Simulation summary

Task: estimate the DFT-r2SCAN result for Ba3BiHf2O9 (space group P-3m1).
Answer: electron effective mass 14.00 m₀

Task: estimate the DFT-r2SCAN result for C2 Li1 O6 Pb1 (space group R-3).
Answer: electron effective mass 2.10 m₀

Task: estimate the r²SCAN+U+rVV10 result for Fr2CoCl5 (space group I4mm).
Answer: electron effective mass 3.80 m₀

Task: estimate the DFT-r2SCAN result for O6 Rb5 U1 (space group C2/m).
Answer: electron effective mass 27.00 m₀